DFT results

crystal	symmetry	case	theory	remark	result
Al₃Zr	I4/mmm	chlorine atoms randomly occupying zirconium lattice sites, D023 structure, 5.8 per 100 lattice sites, or 23% of the Zr sites	r2SCAN on PBEsol geometries	many defects may have changed form on relaxing	rough share of the projected density of states at the Fermi level (on Zr) 61 %; rough share of the projected density of states at the Fermi level (on Al) 35 %; rough share of the projected density of states at the Fermi level (on Cl) 4 %
amorphous phase of Ni₃₀Al₄₅O₂₅	-	melt-quenched	r2SCAN on PBEsol geometries	its elements have begun to separate, so it may depend on the cell's size; a learned potential made the glass	rough share of the projected density of states at the Fermi level (on Ni) 88 %; rough share of the projected density of states at the Fermi level (on Al) 9 %; rough share of the projected density of states at the Fermi level (on O) 3 %
TiSi₂	Fddd	zinc atoms randomly occupying silicon lattice sites, 2.9 per 100 lattice sites, or 4% of the Si sites	r2SCAN on PBEsol geometries	-	rough share of the projected density of states at the Fermi level (on Ti) 82 %; rough share of the projected density of states at the Fermi level (on Si) 16 %; rough share of the projected density of states at the Fermi level (on Zn) 2 %
Mo	Im-3m	randomly placed Pd atoms on Mo sites, 12.0 per 100 lattice sites	r2SCAN on PBEsol geometries	-	rough share of the projected density of states at the Fermi level (on Mo) 87 %; rough share of the projected density of states at the Fermi level (on Pd) 13 %
amorphous phase of Ni₂Si	-	melt-quenched, begun with parallel moments	DFT-PBEsol	a learned potential made the glass	rough share of the projected density of states at the Fermi level (on Ni) 93 %; rough share of the projected density of states at the Fermi level (on Si) 7 %
NiAl	Pm3̄m	molybdenum atoms randomly occupying nickel lattice sites, 2.8 per 100 lattice sites, or 6% of the Ni sites	r2SCAN on PBEsol geometries	-	rough share of the projected density of states at the Fermi level (on Ni) 83 %; rough share of the projected density of states at the Fermi level (on Al) 8 %; rough share of the projected density of states at the Fermi level (on Mo) 9 %
Cu	Fm3̄m	titanium atoms randomly occupying copper lattice sites, 2.9 per 100 lattice sites	r2SCAN on PBEsol geometries	-	rough share of the projected density of states at the Fermi level (on Cu) 84 %; rough share of the projected density of states at the Fermi level (on Ti) 16 %
Rh	Fm3̄m	gallium atoms randomly occupying rhodium lattice sites, 2.9 per 100 lattice sites	r2SCAN on PBEsol geometries	-	rough share of the projected density of states at the Fermi level (on Rh) 100 %; rough share of the projected density of states at the Fermi level (on Ga) 0.0 %
Co	P6₃/mmc	N atoms randomly occupying interstitial sites, 12.0 per 100 lattice sites, begun with parallel moments	DFT-PBEsol	-	rough share of the projected density of states at the Fermi level (on Co) 99 %; rough share of the projected density of states at the Fermi level (on N) 1 %